{"formula": "Al2 Cs4 O6", "sg": "P-1", "xc": "DFT (r2SCAN)", "density [g/cm³]": 4.36, "energy above competing phases [meV/atom]": 50, "cohesive energy [eV/atom]": 4.43}
{"formula": "Co1 Fe2 Pd1", "sg": "Fm-3m", "xc": "DFT (r2SCAN)", "density [g/cm³]": 8.98, "energy above competing phases [meV/atom]": 170, "cohesive energy [eV/atom]": 4.54, "states at Fermi level [per eV per atom]": 1.27}
{"formula": "Rb2AgGaAs2", "sg": "Ibam", "xc": "r²SCAN+rVV10", "density [g/cm³]": 5.15, "energy above competing phases [meV/atom]": 45, "cohesive energy [eV/atom]": 2.80}
{"formula": "Co1 Si1 Ta4", "sg": "P4/mcc", "xc": "DFT (r2SCAN)", "density [g/cm³]": 14.22, "energy above competing phases [meV/atom]": 25, "cohesive energy [eV/atom]": 7.28, "states at Fermi level [per eV per atom]": 0.71}
{"formula": "ordered SnAs0.25P0.75", "sg": "P-3", "xc": "r²SCAN+rVV10", "density [g/cm³]": 5.13, "energy above competing phases [meV/atom]": 17, "cohesive energy [eV/atom]": 3.50, "states at Fermi level [per eV per atom]": 0.07}
{"formula": "Al1 N2 Y1", "sg": "P3_121", "xc": "DFT (r2SCAN)", "density [g/cm³]": 4.55, "energy above competing phases [meV/atom]": 144, "cohesive energy [eV/atom]": 5.97}
{"formula": "Ag2 Cu1 Ge4 Li5 Mg4 Te16", "sg": "P1", "xc": "DFT (r2SCAN)", "density [g/cm³]": 4.54, "energy above competing phases [meV/atom]": 12, "cohesive energy [eV/atom]": 2.96}
{"formula": "Br3 Sr1", "sg": "R-3c", "xc": "DFT (r2SCAN)", "density [g/cm³]": 4.37, "energy above competing phases [meV/atom]": 221, "states at Fermi level [per eV per atom]": 0.32}